{"formula": "monoclinic Ba₃PbS₄O₁₂", "sg": "Pm", "xc": "DFT-LDA", "remark": "doubtful: it includes the strain energy of another functional's geometry", "excess enthalpy over a mechanical mixture of Pnma PbSO₃ and Pnma BaSO₃ [meV atom⁻¹]": 0.783}